DFT results

HISS run on interstitial H near the interface of amorphous HfO2 on amorphous In3GaZn2O8, 0.6 Å into the amorphous HfO2 from interface 1, bonded to 1 O at charge +1, bonded to 2 Hf + 1 Zn at charge -1 (remark: one site in one model; a metastable level in HSE06; the same calculation in HSE06 missed its lab check) finished: trap energy E_T − E_V for the 0/-1 transition, with respect to the a-In3GaZn2O8 valence band = 1.90 eV
r²SCAN run on substitutional W on an In site near the amorphous Al2O3/amorphous In3GaZn2O8 interface, distance from interface 1 into the amorphous In3GaZn2O8: 0.3 Å (remark: one site in one model; one charge is only metastable; the glass itself may hold the carrier; the same calculation in HSE06 missed its lab check) finished: trap energy E_T − E_V for the +3/+1 transition, with respect to the a-In3GaZn2O8 valence band = 2.05 eV, trap energy E_T − E_V for the +2/+1 transition, with respect to the a-In3GaZn2O8 valence band = 1.85 eV